DFT results

formula  space group  system  theory  result
orthorhombic BAlNSb  Pmm2  -  DFT (PBEsol)  lowest zone-centre optic mode frequency (negative when imaginary) 118.2 cm^-1
InGaAlSb3  P3m1  -  PET-OMat-S (machine-learned potential)  lowest zone-centre optic mode frequency (negative when imaginary) 32.57 cm^-1
rhombohedral Ge3Si3N8  R3  -  MACE-MPA-0+D3(BJ) (machine-learned potential)  lowest zone-centre optic mode frequency (negative when imaginary) 167.6 cm^-1
tetragonal Hf2Ag  I4/mmm  -  DFT (PBEsol)  lowest zone-centre optic mode frequency (negative when imaginary) 108.8 cm^-1
zinc-blende aluminum phosphide  -  +1.6% biaxial strain in the (001) plane  PBEsol+D3(BJ)  lowest zone-centre optic mode frequency (negative when imaginary) 434.7 cm^-1
Zr3C2  P63/mmc  -  PET-MAD-S 1.6 (machine-learned potential)  lowest zone-centre optic mode frequency (negative when imaginary) -27.33 cm^-1
NbFeSb  F-43m  -  r2SCAN meta-GGA  lowest zone-centre optic mode frequency (negative when imaginary) 208.4 cm^-1
TaSe2 (tantalum diselenide)  -  two-dimensional crystal  DFT (PBEsol)  lowest zone-centre optic mode frequency (negative when imaginary) 154.9 cm^-1
LaLi2In  Fm-3m  at 0.5 GPa  DFT (PBE)  lowest zone-centre optic mode frequency (negative when imaginary) 96.03 cm^-1
MnFe2Ni  P3m1  -  MEAM (force field)  lowest zone-centre optic mode frequency (negative when imaginary) 85.26 cm^-1
monoclinic CoAu2Ag  C2/m  -  PET-OMat-S (machine-learned potential)  lowest zone-centre optic mode frequency (negative when imaginary) 70.28 cm^-1
orthorhombic K3Ag3P2  Pmmm  -  SevenNet-0 (machine-learned potential)  lowest zone-centre optic mode frequency (negative when imaginary) -100.5 cm^-1
orthorhombic NaCaAsO4  Pnma  +3% biaxial strain in the (001) plane  PET-OMat-S (machine-learned potential)  lowest zone-centre optic mode frequency (negative when imaginary) 74.57 cm^-1
orthorhombic TiHf2O6  C222  -  SevenNet-l3i5 (machine-learned potential)  lowest zone-centre optic mode frequency (negative when imaginary) 48.19 cm^-1
orthorhombic VW3Ge4Si4  Imm2  -  MACE-MPA-0 (machine-learned potential)  lowest zone-centre optic mode frequency (negative when imaginary) 121.4 cm^-1
monoclinic ZrV2N3  C2/m  -  MACE-MPA-0 (machine-learned potential)  lowest zone-centre optic mode frequency (negative when imaginary) -53.60 cm^-1
rhombohedral Hf2ZrTiN4  R3m  -  SevenNet-0 (machine-learned potential)  lowest zone-centre optic mode frequency (negative when imaginary) 80.88 cm^-1
orthorhombic WMoO4  Cmmm  -  PET-OMAD-S (machine-learned potential)  lowest zone-centre optic mode frequency (negative when imaginary) 134.1 cm^-1
3R-gallium selenide  -  -1.5% biaxial strain in the (0001) plane  PBE+D3(BJ)  lowest zone-centre optic mode frequency (negative when imaginary) 54.01 cm^-1
rhombohedral NaCu3O2  R-3m  at 5 GPa  DFT (PBEsol)  lowest zone-centre optic mode frequency (negative when imaginary) 60.42 cm^-1; average ε∞ 6.252
rhombohedral Ti2CN  R-3m  on the lattice of Zr2CN  DFT (PBEsol)  lowest zone-centre optic mode frequency (negative when imaginary) 75.96 cm^-1
tetragonal InGaBi2  P4/mmm  -  SevenNet-0 (machine-learned potential)  lowest zone-centre optic mode frequency (negative when imaginary) 11.76 cm^-1
trigonal InGaAlAs3  P3m1  -  DFT (PBE)  lowest zone-centre optic mode frequency (negative when imaginary) 51.52 cm^-1
hexagonal SiC (silicon carbide)  P-6m2  +1% uniaxial strain along [1-100]  GFN1-xTB (tight binding)  lowest zone-centre optic mode frequency (negative when imaginary) 10.04 cm^-1